First-principles data

Formula & Space group & Case & Method & Remark & Result & expt. \\
\hline
LuGaPAs & Pmm2 & -0.8% biaxial strain in the (010) plane & PET-OMat-S (machine-learned potential) & - & min. optical phonon freq. at Γ (imag. as negative) 54.82 1/cm & - \\
FeSr$_{2}$O$_{3}$F & P4/nmm, No. 129 & -0.5% biaxial strain in the (001) plane & GGA-PBE & - & a-axis lattice constant 3.859 angstrom; c-axis length 13.39 angstrom; crystal density 4.965 g/cm³; ⟨d$_{NN}$⟩ 2.188 angstrom; minimum first-shell distance around F 2.502 angstrom; longest F bond length in the first coordination shell 3.209 angstrom & unstrained FeSr2O3F (P4/nmm): a = 3.866, c = 13.177 Å \\
MoHf$_{2}$Si$_{6}$ & I4/mmm, No. 139 & on the lattice of W2MoSi6 & SCAN & - & theoretical E$_{g}$ 0.00 eV & - \\
Sc$_{6}$BN$_{7}$ & C2/m, No. 12 & - & SevenNet-0 (machine-learned potential) & - & average volume per atom 10.7 Å³/atom & - \\
Mn2TeSe & P3m1 & spins ferromagnetic & GGA-PBEsol & - & largest local magnetic moment (spin contribution) 4.229 Bohr magnetons & - \\
GeSi$_{5}$C$_{6}$ & P3m1, No. 156 & -4.5% biaxial strain in the (0001) plane & HSE06@PBE & - & theoretical minimum direct band gap 4.018 eV & - \\
Ga$_{2}$LuYO$_{6}$ & I$\bar{4}$2m, No. 121 & at 10 GPa & GGA-PBE & - & volume change -5.033 % & - \\
K2SbNbO6 & P4/mmm & - & SevenNet-0 (machine-learned potential) & without LO-TO splitting & ω$_{max}$(Γ) 759 1/cm & - \\
Si2GeSn & Cm & - & GGA-PBEsol & - & average volume per atom 23.9 Å³/atom & - \\
Ge3Si3N8 & R3 & -1.2% biaxial strain in the (0001) plane & GGA-PBEsol & - & average volume per atom 10.4 Å³/atom & - \\
AlBPSb & R3m, No. 160 & on the lattice of GaBPSb & GGA-PBE & - & theoretical E$_{g}$ 0.78 eV & - \\
AlGaAs2 & Cm & - & r2SCAN meta-GGA & - & theoretical E$_{g}$ 1.15 eV & - \\
Ge3SSe5 & P3m1 & - & rev-vdW-DF2 & - & average volume per atom 22.4 Å³/atom & - \\
NaCuF2 & P4/mmm & - & PET-MAD-S 1.6 (machine-learned potential) & - & formation energy from the elements -1.97 eV per atom & - \\
ordered Sc$_{0.25}$Al$_{0.75}$N & P3m1, No. 156 & at 16 GPa & DFT-LDA & - & harmonic average of the effective mass of holes over crystal directions 1.202 m_0 & - \\
pyrite-type ZnS$_{2}$ & - & - & GGA-PBE & - & B$_{0}$ 70 GPa & - \\